According to optB88-vdW//rev-vdW-DF2, the elementary step CH2NCH* → CH2N* + CH* on the Ru/Si-terminated (110) surface of RuSi in the CsCl structure type (remark: the same calculation in rev-vdW-DF2 missed its lab check) has a reaction barrier measured from the adsorbed reactant of 1.03 eV. According to optB88-vdW//rev-vdW-DF2, the transfer of one CH3C(O)CHC(CH2)O ligand from adsorbed Ir(CH3C(O)CHC(CH2)O)(CO)2 onto the Al/Ir-terminated IrAl(110) surface to leave adsorbed Ir(CO)2 (remark: the same calculation in rev-vdW-DF2 missed its lab check) has a reaction barrier measured from the adsorbed reactant of 1.03 eV.